{"formula": "solid Zn2(C17H32N3)2(Et)2 (C17H32N3 has SMILES CCN(CC)C(=NC1CCCCC1)[N-]C1CCCCC1)", "case": "molecular crystal, space group P-1", "xc": "rev-vdW-DF2", "mean Zn–N bond distance [angstrom]": 2.007, "mean Zn–C bond distance [angstrom]": 1.983, "intermolecular d_min(H···H) [angstrom]": 2.06, "min. intermol. C-H dist. [angstrom]": 2.67, "intermolecular d_min(C···C) [angstrom]": 3.62}